SrAuZnAs2 (I-4m2) by LDA (remark: doubtful: it includes the strain energy of another functional's geometry) → energy of formation -0.51 eV per atom
Mo4Ag3 (Fmmm) by PBEsol → volume 15.8 Å³ per atom
C8H6I4 (P-1), at 3 GPa by SCAN → hole mass (harmonic mean over directions) 0.858 m_e
WAlO4 (Cmmm), -0.75% biaxial strain in the (001) plane by HSE06 → density of states within about 0.2 eV of the Fermi level 0.057 states/eV per atom, energy relative to the unstrained cell 1.945 meV/atom, mean in-plane stress, positive in tension -4.161 GPa